DFT results

vdW-DF3-opt2 run on rocksalt EuSe finished: polycrystalline shear modulus G = 35.0 GPa, isotropic modulus of elasticity E = 85.0 GPa, ν_iso = 0.214, stiffness matrix element C11 = 135 GPa, stiffness matrix element C12 = 6.7 GPa, stiffness matrix element C13 = 6.7 GPa [lab value: C11 = 116 GPa (cubic, 77 K), C12 = 12 GPa (cubic, 77 K)]
DFT (PBEsol) run on Al1 La1 (Cmcm) finished: heat of formation = -0.41 eV atom⁻¹